First-principles data

Calculations on the aqueous [Fe(C₃H₇NO₂)(OH)(H₂O)₄]²⁺ ion (octahedral, sextet, ligand bound by 1 carboxyl O, protonated at amine N; ligand, in any protonation state: L-alaninate) with B3LYP-D4/C-PCM with no outer waters yield a bond length from Fe to the ligand's carboxyl O of 2.053 Å, a bond length from Fe to hydroxide of 1.836 Å, a shortest bond length from Fe to water of 2.079 Å and a longest bond length from Fe to water of 2.126 Å. Calculations on Fe(C₂H₃O₂)(OH)(H₂O)₄⁺ (aq) (octahedral, sextet, ligand bound by 1 carboxyl O; ligand, in any protonation state: acetate) with B3LYP-D4/C-PCM with no outer waters yield a bond length from Fe to the ligand's carboxyl O of 2.025 Å, a bond length from Fe to hydroxide of 1.844 Å, a shortest bond length from Fe to water of 2.073 Å and a longest bond length from Fe to water of 2.138 Å. Calculations on Fe(C₃H₂O₄)(H₂O)₄⁺ (aq) (octahedral, sextet, ligand bound by 2 carboxyl O; ligand, in any protonation state: malonate) with B3LYP-D4/C-PCM with no outer waters yield a bond length from Fe to the ligand's carboxyl O of 1.920 Å, a shortest bond length from Fe to water of 2.097 Å and a longest bond length from Fe to water of 2.115 Å. With B3LYP-D4/C-PCM with no outer waters, we obtain for the [Fe(C₂O₄)₃]³⁻ anion in water (distorted octahedral, sextet, ligand bound by 6 carboxyl O; ligand, in any protonation state: oxalate) a bond length from Fe to the ligand's carboxyl O of 2.035 Å.